{"formula": "metallic rhodium (Rh)", "sg": "Fm-3m", "case": "kink in the A step (close-packed, with a square microfacet) on the (111) surface, unreconstructed, from the vicinal (659) surface with kinks 9.3 Å apart and terraces 8.8 Å wide", "xc": "LDA on rescaled PBEsol geometries", "remark": "the same calculation in r2SCAN+rVV10 missed its lab check; not converged with the slab's thickness or the k-mesh", "kink formation energy [meV]": 240, "mean distance between thermal kinks (estimated at 25 °C for independent kinks) [nm]": 1500, "mean distance between thermal kinks (estimated at 200 °C for independent kinks) [nm]": 49, "mean distance between thermal kinks (estimated at 400 °C for independent kinks) [nm]": 8.7}
{"formula": "molybdenum (Mo)", "sg": "Im-3m", "case": "kink in the step along [-111] on the (211) surface, unreconstructed, from the vicinal (15 5 8) and (15 7 10) surfaces with kinks 8.1 Å apart and terraces 10.6 and 11.6 Å wide, mean of its two sorts of kink", "xc": "RPBE on rescaled PBEsol geometries", "remark": "the same calculation in r2SCAN+rVV10 missed its lab check; not converged with the slab's thickness or the k-mesh", "kink formation energy [meV]": 248, "mean distance between thermal kinks (estimated at 25 °C for independent kinks) [nm]": 2100, "mean distance between thermal kinks (estimated at 200 °C for independent kinks) [nm]": 59, "mean distance between thermal kinks (estimated at 400 °C for independent kinks) [nm]": 10}